DFT results

[HSE06 ΔSCF] bilayer of a-Al2O3 on top of a-SiO2, Al atom (bonded to 1 H at 1.56 Å and 3 O at 1.72 to 1.83 Å; bonded to the added H; 0.5 Å into the amorphous SiO2 from the interface) at interstitial H (charge -1; 1.4 Å into the amorphous SiO2 from the interface) in a stack (remark: atoms' shifts narrowly missed their lab check; one small model of the interface; the frozen core made Al's shifts 12% off in test molecules; includes this model's interface dipole; not converged with the cell's size): Al 2p binding energy shift relative to the average inside the defect-free amorphous Al2O3 = -1.39 eV
[PBEsol ΔSCF on HSE06 geometries] coherently strained Al0.25Ga0.75N on GaN(0001), Al atom (bonded to 3 N at 1.81 to 1.82 Å; 2.4 Å from the defect's centre; 0.8 Å into the Al0.25Ga0.75N from the interface at the N face (000-1) of GaN) at an N vacancy (charge +3; 1.6 Å into the Al0.25Ga0.75N from the interface at the N face (000-1) of GaN) in a stack (remark: atoms' shifts narrowly missed their lab check; one small model of the interface; the alloy is an ordered stand-in; a final state kept from drawing electrons into an empty level; the frozen core made Al's shifts 12% off in test molecules): EB(Al 2p, with defect) − EB(Al 2p, same atom without defect) = 1.60 eV, Al 2p chemical shift due to initial-state effects, relative to the same atom in the defect-free system = 1.70 eV, final-state relaxation contribution to the Al 2p BE shift vs. the same atom with no defect = -0.10 eV